Simulation summary

## first transition state for Si-O bond breaking in aqueous etching of SiO₂ (cluster model Si(OH)₃-OSi(OH)F₂, H2O attack assisted by H₃PO₄), 3 further explicit waters, etchant at 1 mol/L, associative path; at this point: Si-O forms
B3LYP-D4/C-PCM results
Si-O distance (bond to the leaving group): 1.689 Å
magnitude of the imaginary frequency: 99 cm-1
Si-O distance (forming bond): 2.215 Å
angle between the forming bond and the bond to the leaving group: 179 degrees

## InGaZnO₄ in the amorphous state, O atom (bonded to 1 In, 2 Ga and 1 Zn; 3.49 Å from the defect) at interstitial H (charge +1; as a hydroxyl; nearest metals In at 2.4 Å, In at 2.6 Å, Ga at 2.9 Å, In at 3.0 Å and Ga at 3.1 Å)
r2SCAN results
remark: such values missed their lab check; a learned potential made the glass
quadrupole coupling C_Q of ¹⁷O: 3.06 MHz
field-gradient asymmetry η: 0.44

## HNMe2 adsorbed on dried amorphous SiO2, with strained, exposed Si and 1.4 free OH per nm², coverage 0.69 per nm², intact
r²SCAN+rVV10 results
remark: one small patch, and a learned potential made the glass; the surface is metastable, as it has a lower form
net Bader charge on the adsorbate: 0.07 e
vacuum level shift on adsorption: -1.08 eV

## heavily P-doped Si₃Ge (P-4m2, doping level 1.5×10²¹ cm⁻³, 4.17% of Si replaced), ordered alloy, periodic array of neutral dopants, site beside 4 Si, at the undoped r2SCAN lattice, site symmetry -42m, no spin-orbit coupling
LAK on r²SCAN geometries results
remark: the same calculation in HSE06 missed its lab check; another form is close in energy, and other methods may prefer it
optical effective mass (undoped host with as many electrons in rigid bands): 0.473 m_e
unscreened plasma energy (undoped host with as many electrons in rigid bands): 2.10 eV

## intermetallic AuAl (P2₁/m)
r²SCAN + SOC results
remark: not checked against measurements
electron-phonon coupling constant λ: 0.473
transport electron-phonon coupling constant λ_tr (xx, along a): 0.461
transport electron-phonon coupling constant λ_tr (yy, along b): 0.548
transport electron-phonon coupling constant λ_tr (zz): 0.514
logarithmic average phonon energy ω_log: 9.07 meV

## zinc blende GeSi, W dopant on a Ge site, ordered model, neutral, 2 unpaired electrons
r2SCAN results
on-site force constant of W (in any direction): 16.5 eV/Å²

## reaction of Co(CH₂CHCH₂)(CO)₃ with CH₃OH to form Co(CH₃O)(CO)₃ and CH₃CHCH₂ in the gas phase
PW6B95-D3(BJ)//ωB97X-D3(BJ) results
remark: the same calculation in ωB97M-V missed its lab check on activation energies
activation enthalpy at 298 K (from separated reactants, singlet path): 97.2 kJ/mol

## reaction Ru(CH3C(CH2)CC(CH2)CH3)(EtCp)* → Ru(EtCp)* + CH3C(CH2)CC(CH2)CH3* on Ru(10-11)
optB88-vdW//rev-vdW-DF2 results
remark: the same calculation in rev-vdW-DF2 missed its lab check
activation barrier from the adsorbed reactant: 0.21 eV

## Mo→Al substitution (Mo in place of Al) at the Σ3 (111)[1-10] symmetric tilt GB in CsCl-structure RuAl, one solute atom per 0.62 nm²
PBEsol results
remark: not checked against measurements; the fracture surfaces are metastable
Rice-Wang change in the work of separation per solute atom (negative if embrittling) (solute at its most stable site on either fracture surface): -0.74 eV

## Al₃Sc(111) (Al/Sc-terminated) with an acac adlayer, 2.03 nm² cell, acac: acetylacetonate
rev-vdW-DF2 results
remark: the surface itself rearranges; at best metastable in rev-vdW-DF2; may be far too high, as forms that rebuild the surface were set aside
work function (4.4 per nm²): 2.73 eV

## molybdenite (moly disulfide) (P6₃/mmc), Br dopant on a S site
r²SCAN+rVV10 with HSE06 band edges results
remark: a charge may not be stable; this method missed its lab check
lowest stable charge: -1 e

## P_In near the Al₂O₃/In-terminated InP(001) interface, 0.9 Å into the InP from interface 1, the upper cation-terminated (001) face of InP against Al2O3, at a site bonded to 3 O + 2 P
HISS results
remark: one site in one model; the same calculation in HSE06 missed its lab check
transition level above valence band of InP (0/-1): 1.18 eV

## CH₃O* → HCHO* + H* on the Si/Ti-terminated C54-TiSi₂(131) surface (lattice parameters a < b < c)
harmonic transition-state theory on rev-vdW-DF2 results
remark: this method missed its lab check on barriers; the surface itself rearranges; the barrier may be too low, as DFT didn't follow the whole path
log10 of the forward rate constant in s⁻¹ (200 °C): -1.9
log10 of the forward rate constant in s⁻¹ (300 °C): 0.4
log10 of the forward rate constant in s⁻¹ (400 °C): 2.0
log10 of the backward rate constant in s⁻¹ (300 °C, per site at unit coverages): 5.0

## gas-phase dissociative electron attachment e⁻ + SiMe3(OCH2CF3) → SiMe2(OCH2CF3)⁻ + CH3
PBE0-D3(BJ)//ωB97X-D3(BJ) results
remark: not checked against measurements
thermochemical threshold energy at 0 K: 2.60 eV

## amorphous 4:2:3 indium-gallium-zinc oxide, In atom (neighbours O at 2.15, 2.17, 2.18, 2.20, 2.22 and 2.25 Å; nearest metal Zn at 2.98 Å; 4.58 Å from the defect) at interstitial H (charge 0; as H on metal; nearest metals Zn at 1.8 Å, Ga at 2.6 Å, Zn at 2.8 Å, In at 2.8 Å and In at 3.1 Å)
r2SCAN results
remark: a learned potential made the glass; the structure isn't a minimum in HSE06; this form is never the stable one in HSE06
net s spin on the atom (in its PAW sphere): 0.002 electrons
net p spin on the atom (in its PAW sphere): 0.004 electrons
net d spin on the atom (in its PAW sphere): 0.002 electrons

## gallium mononitride, Ga-on-N antisite, charge 0, spin 1, about C3v symmetry, nucleus: N with 4 Ga at 1.92 to 1.97 Å, 3.39 Å from the atom with the most spin, mean of 3 alike
DD-PBE0 on HSE06 geometries results
remark: the sign means little, as η is near 1
quadrupole coupling eQVzz/h of ¹⁴N: 0.53 MHz